With MS-B86bl, we obtain for CuFeTa4 (P4/mcc) an electronic density of states near the Fermi level (within about 0.4 eV) of 1.072 states/eV per atom. Calculations on Hf replacing W in Cr2NbW (P4/mmm) (1 in 8) with r2SCAN yield a unit-cell parameter a of 4.323 Å, a cell parameter along the c axis of 3.055 Å, an average distance from the impurity site to the 8 nearest atoms of 2.706 Å and a per-atom volume change ΔV/V_0 of 1.046 %. In experiments on Ni (Fm-3m), the work function is 4.96 eV (average value). Calculations on the (10-11) face of hexagonal close-packed nickel (3.7 Å film) with r2SCAN yield a WF of 4.9 eV. Calculations on C3Hf4LuN3Y (P2/m) with rMS-RPBEl yield an electronic density of states near the Fermi level (within about 0.4 eV) of 0.155 states/eV per atom. With HSE06, we obtain for the (11-20) surface of In2Ga2N3As (P3m1) (3.5 Å film) an EA of 3.4 eV. With MS-PBEl, we obtain for S replacing O (site 2 of 4) in O4Sc2Zn (R3m) (1 in 16) (remark: doubtful: it includes the strain energy of another functional's geometry) a substitution energy E_sub of 3.4 eV. Calculations on a neutral vacancy on the Au sublattice in AuY3Zn2 (P4/mmm) (24-atom cell) with LDA yield an electronic density of states near the Fermi level (within about 0.4 eV) of 0.886 states/eV per atom. Calculations on Mo replacing Sn in cubic stannic oxide (Pa-3) (12.5% Mo) with r2SCAN yield a unit-cell parameter a of 5.093 Å, an average distance from the impurity site to the 6 nearest atoms of 2.046 Å and a per-atom volume change ΔV/V_0 of -0.445 %.